Computed values

Formula & Symmetry & Case & Theory & Remark & Result \\
\hline
IrPTe & Pbca, orthorhombic & - & LDA & doubtful: it includes the strain energy of another functional's geometry & ΔH$_{f}$ -0.53 eV atom⁻¹ \\
InPO4 & I41/amd & Ge substituting for In, 1 in 6 & HSE & doubtful: it includes the strain energy of another functional's geometry & ΔE$_{sub}$ 2.98 eV \\